Calculated properties

According to hybrid DFT (HSE06), rhombohedral Y₄CuAg₂In in R3̄m, rhombohedral has a density of states within about 0.2 eV of the Fermi level of 0.472 states/eV per atom.